Formula  Symmetry  System  expt.  Theory  Remark  Result
BaCu2TiS4  Ama2  -  -  GGA-PBE  -  net magnetic moment μ 0.0 μ_B/atom
MnO  P63/mmc  -  MnO (Fm-3m): density = 5.4 g/cm³ (given as specific gravity)  r2SCAN+U  -  ρ_calc 5.36 g/cc; energy above the lowest-energy combination of other phases 29 meV per atom
ReB4  P63/mmc  -  -  r²SCAN  -  net magnetic moment μ 0.0 μ_B/atom
Li2SiF6  P-31m  -  -  an optimally tuned hybrid  -  computed E_gap 14.9 eV
MgB4C2N2  P21212  -  -  HSE  -  computed Eg^dir 2.70 eV
triclinic Cl₃Fe₃O₈P₂  #2  -  -  r2SCAN+U  -  ρ_calc 2.24 g/cc; energy above the lowest-energy combination of other phases 74 meV per atom
tetragonal Br₂CdF₂Rb₂  #139  -  -  r2SCAN+rVV10  -  ρ_calc 4.62 g/cc; energy above the lowest-energy combination of other phases -9 meV per atom; cohesion energy 3.34 eV per atom
monoclinic AuNaO₂  #12  -  -  GGA-PBE  -  atomic volume 14 A^3/atom
GdYFe2O6  Pmc21  -  -  r2SCAN+U  the magnetic order is undecided  largest atomic magnetic moment 6.85 μ_B
triclinic AlO₄V  #2  no spin  -  r²SCAN  -  modulus of rigidity (G) 104 GPa; modulus of elasticity in tension 259 GPa
tetragonal CuO₆Ru₂  #136  -  -  r²SCAN  -  largest atomic magnetic moment 0.75 μ_B; magnetisation μ0M 0.00 T; Fermi-level spin polarization magnitude 0.0 %; energy of the lowest non-ferromagnetic order relative to the ferromagnetic state -23 meV per magnetic atom
orthorhombic Ca₂F₆Sr  #71  -  -  HSE  -  computed Eg^dir 9.44 eV
CuBe2AlSe4  I-4  -  -  r²SCAN  -  computed E_gap 2.4 eV
monoclinic AlNaP₈  #5  -  -  r2SCAN+rVV10  -  net magnetic moment μ 0.0 μ_B/atom
tetragonal AlAs₂B  #122  -  -  HSE  -  formation enthalpy -0.2 eV per atom
orthorhombic Ir₃PaPd₂Th₂  #63  -  -  r²SCAN  -  formation enthalpy -1.0 eV per atom
NaMo2F6  Cmme  -  -  r2SCAN+U  -  largest atomic magnetic moment 2.12 μ_B; magnetisation μ0M 0.02 T; Fermi-level spin polarization magnitude 13 %
hexagonal Ba₃Bi₂K₃Sb  #189  -  -  r²SCAN  -  net magnetic moment μ 0.0 μ_B/atom
tetragonal Br₆CdCs₂Ge  #99  -  -  HSE  -  computed E_gap 1.6 eV
SiNH  Pmn21  -  -  HSE  -  computed Eg^dir 6.30 eV
monoclinic BaPb₂Pd₂  #12  -  -  r²SCAN  -  ρ_calc 9.40 g/cc; energy above the lowest-energy combination of other phases -61 meV per atom; cohesion energy 3.78 eV per atom; DOS at the Fermi level 0.46 per eV per atom
triclinic Br₂FFe₂O  #2  -  -  r2SCAN+rVV10  -  largest atomic magnetic moment 3.45 μ_B; magnetisation μ0M 0.00 T; energy of the lowest non-ferromagnetic order relative to the ferromagnetic state -161 meV per magnetic atom
NpOsPt  Cm  -  -  GGA-PBE  -  formation enthalpy -0.3 eV per atom
tetragonal Cl₄CsRe  #123  -  -  r2SCAN+rVV10  -  largest atomic magnetic moment 0.68 μ_B; magnetisation μ0M 0.00 T